DFT results

Al1 N1, S incorporated on the N sublattice complexed with S incorporated on the N sublattice, charge -1, spin 1/2, about Cs symmetry by r2SCAN on HSE06 geometries => total spin population on the Al atoms 0.64 electrons, total spin population on the N atoms 0.36 electrons, total spin population on the S atoms 0.00 electrons
pristine (-111) facet of monoclinic-phase HfO₂, ordered monolayer of the carboxylic acid C8H8O2 (R-COOH → RCOO* + H*, R = benzyl, H* on a surface anion), 4.58 molecules per nm², 2 per cell by rev-vdW-DF2 (remark: this kind of calculation missed its lab check; such tilts were far too large) => average tail tilt angle from the surface normal 35.5 °
homogeneous gas-phase protolytic reaction between ScBrF₂ and HF producing ScF₃ and HBr by PBE0-D3(BJ)//ωB97X-D3(BJ) (remark: the same calculation in ωB97M-V missed its lab check on transition metals' reaction enthalpies) => enthalpy change of the reaction at 298 K -10.2 kJ mol⁻¹
(V_N + H) near the interface of polar-oriented GaN with overlying Si₃N₄, 3.9 Å into the GaN from interface 1, the Ga face, (0001), of GaN against Si3N4 by HSE (remark: one site in one model; one charge is only metastable; this method missed its lab check) => Et − Ev (0/-1), GaN 3.71 eV
Si(110)/SiO₂/HfO₂ stack, Hf atom (bonded to 6 O at 1.98 to 2.28 Å; 3.4 Å from the defect's centre; 3.6 Å into the amorphous HfO2 from the SiO2/HfO2 interface nearest the channel's lower face) at an O vacancy (charge +2; 4.8 Å into the amorphous HfO2 from the SiO2/HfO2 interface nearest the channel's upper face) in a stack by PBEsol ΔSCF on HSE06 geometries (remark: atoms' shifts narrowly missed their lab check; one small model of the interface; includes a wider rearrangement of the stack; without the defect, a final state kept from drawing electrons into an empty level; a final state kept from drawing electrons into an empty level; the frozen core made Hf's shifts 21% too large in test molecules) => Hf 4f core-level shift relative to the same atom in the defect-free structure 0.63 eV, Hf 4f chemical shift due to initial-state effects, relative to the same atom in the defect-free system 0.71 eV, final-state component of the Hf 4f CLS vs. the same atom in the defect-free cell -0.08 eV
Al3 Cu2 (P-3m1), freestanding 1-nm-thick (0001)-oriented thin film, 10 atomic layers, both faces Al-terminated and cut 0.95 Å above the next Cu layer, 300 K, current along [11-20] by PBEsol on rescaled r2SCAN geometries (remark: not checked against measurements) => G_ball/W 10.5 G₀/nm, area-normalized ballistic conductance 0.814 ×10¹⁵ S/m², per-area ballistic conductance ratio (G/A)/(G/A)_bulk 1.40, relative conductivity σ/σ_bulk (constant-τ approximation, same τ for both) 1.18
β-Ga2O3 (C2/m), vanadium (V, which isn't a vacancy) on Ga's site, charge +1, spin 1/2, on the Ga site with 6 O at a mean 2.00 Å, about Cs symmetry, nucleus: O with 1 V at 1.87 Å and 2 Ga at 1.89 Å, 1.87 Å from the atom with the most spin by r2SCAN on HSE06 geometries (remark: in a test radical the isotropic part was over 25% off the all-electron value) => ¹⁷O A_iso 7.21 MHz, ¹⁷O anisotropic HFCC A_aniso (A∥ = A_iso + 2A_aniso) 2.01 MHz
missing O atom near the interface of amorphous Hf₀.₅Zr₀.₅O₂ with amorphous SiO₂, 1.2 Å into the amorphous Hf0.5Zr0.5O2 from interface 1, total charge +2, reaction: H in the O vacancy + H on a nearby anion → the vacancy + H2 by r2SCAN + harmonic transition-state theory (remark: one path at one site in one model; may include a change elsewhere in the stack; only H's modes are counted; no tunnelling; not checked against measurements) => KIE (kH/kD) of the forward reaction at 125 °C 4.6, KIE (kH/kD) of the forward reaction at 400 °C 2.6, KIE (kH/kD) of the reverse reaction at 125 °C 2.5, KIE (kH/kD) of the reverse reaction at 400 °C 2.1
Au (Fm-3m), Al replacing Au at the coherent twin interface with (111) twin plane by r2SCAN (VASP) => aluminum Bader net charge at the nearest site to the fault plane 1.8 e, d_min(Al–Au) at the site closest to the fault plane 2.866 Å, off-site shift Δr(Al) at the site closest to the fault 0.00 Å, Bader charge of Al far from the fault 1.8 e, distance from Al to its nearest Au neighbor in the bulk-like region far from the fault 2.863 Å, distance of the Al atom from its ideal site in the bulk-like region far from the fault 0.00 Å
amorphous In-Ga oxide (In:Ga = 1:2), Ga atom (bonded to 5 O; 2.64 Å from the defect) at an O vacancy holding two H (charge +2; as one H on metal and a hydroxyl; the missing O was bonded to 3 Ga; nearest metals Ga at 1.8 Å, Ga at 2.3 Å, Ga at 2.7 Å, Ga at 3.0 Å and Ga at 3.0 Å) by r²SCAN (remark: such values missed their lab check; a learned potential made the glass; the sign means little, as η is near 1) => quadrupole interaction constant C_Q of the ⁷¹Ga nucleus 8.4 MHz, EFG asymmetry parameter η 0.98
intermediate of the gas-phase ligand exchange Ir(EtCp)(cod) + AlH3 → IrH(cod) + AlH2(EtCp), singlet, with both the old and the new bonds; cod: 1,5-cyclooctadiene by ωB97X-D3(BJ) => aluminum–carbon distance for the bond that the reaction forms 1.97 Å, Al-C MBO (bond formed on reaction) 1.17
m-HfO₂(001)/a-SiO₂ heterostructure, O atom (bonded to 2 Si at 1.62 to 1.65 Å with an angle of 132°; 2.6 Å from the defect's centre; 6.3 Å into the amorphous SiO2 from the interface) at an O vacancy (charge 0; 4.9 Å into the amorphous SiO2 from the interface) in a stack by r2SCAN ΔSCF on HSE06 geometries (remark: atoms' shifts narrowly missed their lab check; one small model of the interface) => O 1s core-level shift relative to the same atom in the defect-free structure -0.22 eV